r2SCAN+rVV10 gives BiPtRh3Y4Te3 (R3m, #160) an energy of formation of -1.2 eV/atom.
HSE06+D3 predicts that Hg2AsI (I-42d, #122) has an energy of formation of -0.1 eV/atom.
r2SCAN predicts that the (101) surface of LiRhGeO4 (Imma) has an ionization energy of 5.5 eV.
r2SCAN+rVV10 gives HgZnTe2 (I-42d) (temperature: 300) a lattice thermal conductivity in its best direction at 300 K by the Boltzmann equation in r2SCAN of 1.13 W/(m K), a mean lattice thermal conductivity with one isotope of each element at 300 K by the Boltzmann equation in r2SCAN of 1.08 W/(m K), a share of the heat-carrying phonons' scattering that is by four-phonon collisions at 300 K by the Boltzmann equation in r2SCAN of 30.6 %, a free path beyond which half of the heat is carried at 300 K by the Boltzmann equation in r2SCAN of 40.8 nm, a lattice thermal conductivity along a at 300 K by the Boltzmann equation in r2SCAN of 1.04 W/(m K) and a lattice thermal conductivity along b at 300 K by the Boltzmann equation in r2SCAN of 1.04 W/(m K).
r2SCAN with the gap of HSE06, with independent particles predicts that Sn3Ga6Be2B2O20 (P-1, #2) has a highest principal long-wave refractive index of 1.86 and an energy of the single oscillator that stands for its dispersion of 11.2 eV.
r2SCAN predicts that hexagonal YSF(0001) has a surface energy of 0.8 J/m2.
r2SCAN predicts that Ta4K3RbO12 (P4/mmm, #123) has a volume of 13 Å³/atom.
HSE06 predicts that RuPoSe (Pca2_1, #29) has a calculated least direct gap of 0.94 eV.
r2SCAN gives PdH(101) (Pbam, #55) a surface energy of 0.9 J/m2.
r2SCAN predicts that WTiC2 (P6_3/mmc, #194) has an energy of formation of -0.6 eV/atom.
r2SCAN predicts that Ga5Mg5SrBa4Na5Se20 (P1, #1) has an electronic permittivity of 4.97, a lowest optical vibration at Γ of 27 cm⁻¹, a highest vibration at Γ, with the longitudinal shift of 339 cm⁻¹ and a mean frequency of the polar vibrations of 70 cm⁻¹.
HSE06, of the electrons alone, at long wavelengths gives Fr2Mg2S3O12 (P2_13, #198) a refractive index of 1.595 and a birefringence of 0.000.
r2SCAN+rVV10 gives Al4Ga2MgSiN8 (Pm, #6) a volume of 11 Å³/atom.
HSE06 predicts that SnGa5KP6 (R3m, #160) has a calculated band gap of 1.0 eV.
r2SCAN predicts that ordered Hf0.5Zr0.5(10-11) (P-6m2, #187) has a surface energy of 1.9 J/m2.
r2SCAN gives InNb3 (P4/mmm, #123) an energy of formation of -0.1 eV/atom.